According to r²SCAN molecular dynamics, one impact of a neutral 50 eV Ar atom on clean Si(100)-p(2×2) asymmetric-dimer surface after addition of 13.5 F/nm² (normally incident, aim offset 0.1 Å from the highest Si atom, line passing F (0.8 Å above the top) at 1.30 Å and F (0.6 Å above the top) at 1.50 Å, slab 0 K, depth origin at the host's highest atom, increasing downward, negative above) (remark: the slab is thin for this impact; one trajectory, not a mean) has an instantaneous depth of the bombarding particle 0.8 fs into the trajectory of -3.75 Å, an instantaneous depth of the bombarding particle 5 fs into the trajectory of -3.10 Å, an instantaneous depth of the bombarding particle 9.2 fs into the trajectory of -2.45 Å, an instantaneous depth of the bombarding particle 13.6 fs into the trajectory of -1.80 Å, an instantaneous depth of the bombarding particle 19 fs into the trajectory of -1.21 Å and an instantaneous depth of the bombarding particle 20.2 fs into the trajectory of -1.15 Å.